Simulation summary

r²SCAN gives the Ge₂Ni₃Pd₃Si(101̄0) surface (space group P6̄2m) (5.4 Å thick layer) a density of states within about 0.2 eV of the Fermi energy of 0.477 states/eV per atom.
GGA-PBEsol gives the AuV₈(100) surface (space group I4/mmm) (4.4 Å thick layer) a density of states within about 0.2 eV of the Fermi energy of 1.344 states/eV per atom.
vdW-DF3-opt2 gives the (10-10) surface of Pt2NiAl4 (space group R-3m) (6.0 Å film) a density of states within about 0.2 eV of the Fermi energy of 0.427 states/eV per atom.
r²SCAN predicts that Nb₂Ni₇ (space group C2/m) has a density of states within about 0.2 eV of the Fermi energy of 0.731 states/eV per atom.
GGA-PBEsol predicts that a thin (112̄0)-oriented layer of CMo₂ (slab thickness of about 10 Å) has a density of states within about 0.2 eV of the Fermi energy of 0.854 states/eV per atom.
GGA-PBEsol gives a thin (110)-oriented layer of Al₃NbRh₂ (thickness t ≈ 8 Å (ordered-cell indices)) a density of states within about 0.2 eV of the Fermi energy of 0.638 states/eV per atom.
GGA-PBEsol gives the Al₃Pt₂Ru₂Ti(110) surface (space group P4mm) (8.7 Å thick layer) a density of states within about 0.2 eV of the Fermi energy of 0.544 states/eV per atom.
DFT-LDA gives the CSi₂(110) surface (space group I4₁/amd) (8.0 Å thick layer) a density of states within about 0.2 eV of the Fermi energy of 0.194 states/eV per atom.